Computed values

formula & symmetry & functional & result \\
\hline
orthorhombic magnesium vanadium oxide Mg$_2$VO$_3$ & Imm2, orthorhombic & DFT-r2SCAN & net magnetic moment 0.0 μB/atom \\
cubic intermetallic LiRuIn$_2$ & Fm$\bar{3}$m, cubic & DFT-PBE & net magnetic moment 0.0 μB/atom \\
orthorhombic CdZnNCl & Pnma, orthorhombic & DFT-r2SCAN & volume 20 Å³/atom \\
AgBiTeSe & R3m & DFT-HSE06 & calculated band gap 0.8 eV \\